Calculated properties

When F-43m InSb(110)/Pm-3m Ca3SnO(110) is calculated with r2SCAN+rVV10, the work of separation per unit area is 1.21 J/m^2, the shortest film–substrate distance is 3.08 Å and the interface dipole (ID) is 2.28 eV.